Computed values

[r2SCAN+SOC] Y6ZnSe5 (C2/m), (010) surface, 12.1 Å film (remark: doubtful: it includes the strain energy of another functional's geometry): surface energy per unit area = 0.92 J/m^2
[HSE06] tetragonal Zr₂Hf₃CN₄ (I4mm), (110)-oriented surface, 6.8 Å thick film (remark: doubtful: it includes the strain energy of another functional's geometry): surface energy per unit area = 1.52 J/m^2